Computed values

formula, system, functional, remark, IR intensity per cell with the field normal to the surface [km/mol]
"Si(100)-(2×1):H,NH2 (one of each per dimer, NH2 at the same end of every dimer in a row)", "band of the wag of NH2 bonded to Si (mixed with the Si-N stretch of NH2 bonded to Si; the higher in wavenumber of 2 such; one mode per cell) at the reacting site after the step N-H* + MoO2Cl2 → N-MoO2Cl* + HCl, in-plane cell area of 1.2 nm²", rev-vdW-DF2, not checked against measurements; the product may have lower forms, 24
"hydroxylated α-cristobalite SiO2(101) (single silanols, 4.9 OH/nm²)", "band of the bend of OH bonded to Hf and Si (one mode per cell) at the reacting site before the step O-HfCl3* + NH3 → O-HfCl2(NH2)* + HCl (earlier: HfCl4 binds at O-H and loses Cl as HCl), in-plane cell area of 1.6 nm²", r2SCAN+rVV10, not checked against measurements, 110